DFT results

alpha-LiAlO$_{2}$, (11-20) slab, 5.6 Å film / PBE0@PBE / calculated smallest direct gap 5.896 eV